Computed values

PBEsol gives CaNiPb intermetallic [P4/nmm] an E_f of -0.30 eV per atom.
PBEsol+DMFT predicts that LaCoGa5 [P4/mmm] has a largest screened d-shell local moment in the paramagnetic phase of 0.112 Bohr magnetons, a max. d-shell μ_inst of 1.395 Bohr magnetons and a m*/m_band of 1.130.
PBEsol predicts that YBiCu2O4 [P-6m2] (2 + 2 superlattice) has an E_f of -1.65 eV per atom.
r2SCAN+rVV10 predicts that AgBS₂ [C2/c] (remark: doubtful: it relaxed to a cell whose proportions differ from the given one's by over 8%) has an E_f of -0.36 eV per atom.